NaRhSSe in R3m by DFT-PBEsol (remark: without LO-TO splitting) => ω_max(Γ) 297 1/cm
Y6AlGaCN in No. 216 by MACE-MPA-0 (machine-learned potential) => isotropic shear modulus μ (Hill approximation) 61.91 GPa, Young's modulus (Voigt–Reuss–Hill average) 150.0 GPa, highest phonon frequency at q = 0 for the cell used in the calculation 448.1 1/cm, ΔE_mix vs. Fm-3m Y6AlGaN2 and Fm-3m Y6AlGaC2 -6.046 meV per atom, ν (Hill average) 0.211, polycrystalline P-wave velocity 5.888 km/s
Na2HgSiSe4 in I-42m by DFT-PBEsol => lowest optical-branch frequency at the BZ center (negative for an imaginary mode) 30.06 1/cm
TiNb2Sb in No. 40 by revTPSS (remark: doubtful: it includes the strain energy of another functional's geometry) => ΔH_f -0.41 eV per atom
CsRbAu2Te2Se4 in No. 5 by DFT-r2SCAN => computed min. direct gap 1.539 eV
Rb2AgAsF6 in No. 225 by evGW0@r2SCAN => computed energy gap 4.69 eV
Ba2PI in No. 166 by DFT-PBEsol => bulk modulus B_0 29 GPa
Mn2CoAl in F-43m, +1% uniaxial strain along [001] by DFT-HSE06 => maximum atom-resolved spin moment 3.753 μB, E_strain 0.417 meV per atom, uniaxial tensile stress (negative in compression) 1.071 GPa
MgGa2Se3Te in P1, -0.75% uniaxial strain along [010] by DFT-PBEsol => lowest optical-branch frequency at the BZ center (negative for an imaginary mode) 65.87 1/cm, average high-frequency dielectric constant 7.519, long-wavelength refractive index n_∞ averaged over polarisation directions 2.742
AgPdSn2 in P4/mmm, on the lattice of AgInSn2 by r2SCAN+SOC => electronic DOS in a window of about ±0.2 eV centered on the Fermi energy 0.443 states/eV per atom, Fermi-surface average of v_F 7.023 10⁵ m/s
AuPd2Al4 in No. 65 by DFT-PBEsol => mean atomic volume 15.8 A^3/atom
Fe3SnAl2 in P4/mmm, on the lattice of Fe3GaAl2 by DFT-r2SCAN (remark: doubtful: it relaxed to a cell whose proportions differ from the given one's by over 8%) => lowest optical-branch frequency at the BZ center (negative for an imaginary mode) 135.5 1/cm